DFT results

r2SCAN+rVV10 predicts that K2Ba4Zn5Sn29 (R3m) has a density of 5.62 g/cm^3, an energy relative to competing phases of 21 meV/atom and a crystal binding energy relative to isolated atoms of 3.27 eV atom⁻¹.

r²SCAN predicts that KNa₂PO₄ (Pmn2₁, #31) has a density of 2.62 g/cm^3, an energy relative to competing phases of 8 meV/atom and a crystal binding energy relative to isolated atoms of 4.59 eV atom⁻¹.

r²SCAN gives Zn7O6S (C2) a density of 5.48 g/cm^3, an energy relative to competing phases of 44 meV/atom and a crystal binding energy relative to isolated atoms of 3.66 eV atom⁻¹.

r²SCAN predicts that VFe₆Co (I4/mmm, #139) has a density of 7.85 g/cm^3, an energy relative to competing phases of 17 meV/atom, a crystal binding energy relative to isolated atoms of 4.78 eV atom⁻¹ and a total density of states (TDOS) at EF of 0.41 per eV per atom.

r²SCAN predicts that La₃ScAl₂O₉ (P3̄c1, #165) has a density of 6.25 g/cm^3, an energy relative to competing phases of 24 meV/atom and a crystal binding energy relative to isolated atoms of 6.90 eV atom⁻¹.

r2SCAN+rVV10 predicts that VTe₄ (P4/mcc, #124) has a density of 6.35 g/cm^3, an energy relative to competing phases of 86 meV/atom and a crystal binding energy relative to isolated atoms of 3.23 eV atom⁻¹.

r2SCAN+rVV10 predicts that As₂Te₃ (diarsenic tritelluride) (Pnn2, #34) has a density of 5.76 g/cm^3, an energy relative to competing phases of 29 meV/atom and a crystal binding energy relative to isolated atoms of 2.70 eV atom⁻¹. As measured, As2Te3 (C2/m) has a density of 6 g/cm³ (300 K) and a cohesive energy of 2.64 eV per atom (heats of formation).

optB86b-vdW predicts that (NH4)3Pb3BiTe4F4 (P3m1) has a density of 5.27 g/cm^3 and an energy relative to competing phases of 16 meV/atom.

r²SCAN gives Na₂ZnSn₄Ge (I4̄2d, #122) a density of 5.13 g/cm^3, an energy relative to competing phases of -2 meV/atom and a crystal binding energy relative to isolated atoms of 2.73 eV atom⁻¹.

r²SCAN predicts that K₁₃Na₂Te (P3̄m1, #164) has a density of 1.00 g/cm^3 and a crystal binding energy relative to isolated atoms of 1.15 eV atom⁻¹.

r2SCAN+rVV10 predicts that BiSbAs₂ (Pm, #6) has a density of 7.36 g/cm^3, a crystal binding energy relative to isolated atoms of 2.89 eV atom⁻¹ and a total density of states (TDOS) at EF of 0.065 per eV per atom.

r2SCAN+rVV10 predicts that SrThP₂ (I4₁/amd, #141) has a density of 5.84 g/cm^3, an energy relative to competing phases of 35 meV/atom and a crystal binding energy relative to isolated atoms of 5.44 eV atom⁻¹.

r2SCAN+D4 gives rhombohedral bismuth(III) iodide (R3̄, #148) a density of 5.54 g/cm^3 and an energy relative to competing phases of -141 meV/atom. In experiments on it, the density is 5.8 g/cm³ (hexagonal layered).

r2SCAN+D4 predicts that HfZrVTe₂ (I4mm, #107) has a density of 7.91 g/cm^3 and a total density of states (TDOS) at EF of 0.378 per eV per atom.

r2SCAN+U predicts that TiSn2O4 (P42/mbc) has a density of 5.36 g/cm^3 and an energy relative to competing phases of 23 meV/atom.

r²SCAN predicts that Ta₆Nb₄O₇ (P4/mmm, #123) has a density of 11.50 g/cm^3, an energy relative to competing phases of 47 meV/atom, a crystal binding energy relative to isolated atoms of 7.26 eV atom⁻¹ and a total density of states (TDOS) at EF of 0.45 per eV per atom.